First-principles data

[r²SCAN] Li2EuCd (Fm-3m, No. 225): calculated energy gap = 0.00 eV
[HSE] tantalum dioxychloride (Cmcm, No. 63): calculated energy gap = 3.60 eV
[r2SCAN+rVV10] CsRbPa2S6 (Fm-3m): calculated energy gap = 1.48 eV
[HSE] Al5Hf3O9N3 (I2_13, No. 199): calculated energy gap = 2.71 eV
[GGA-PBE] Ta3C2N (P63/mmc): calculated energy gap = 0.00 eV
[r²SCAN] Hf2NiPt (P21/m): calculated energy gap = 0.00 eV
[r2SCAN+rVV10] InPaO4 (P2/c, No. 13): calculated energy gap = 3.37 eV
[HSE] Li4SrAs2 (R-3m): calculated energy gap = 1.47 eV
[r²SCAN] Lu3BO6 (P2_1/c, No. 14): calculated energy gap = 3.65 eV
[HSE] CaSnBr4 (C2/m): calculated energy gap = 3.25 eV
[HSE] BaBe2Si2O7 (C2, No. 5): calculated energy gap = 7.54 eV
[r2SCAN+U+rVV10] CsTiCl4 (Cmcm): calculated energy gap = 1.80 eV